* TaRuAu in I4mm: r²SCAN Au-site Vzz -20.9 ×10²¹ V/m², (Vxx − Vyy)/Vzz at the Au site 0.00, Au quadrupolar coupling magnitude 277 MHz, highest-frequency Au NQR line 138 MHz
* Ru2IrGa3 in P4/mmm: r²SCAN Ir-site Vzz -4.91 ×10²¹ V/m², (Vxx − Vyy)/Vzz at the Ir site 0.00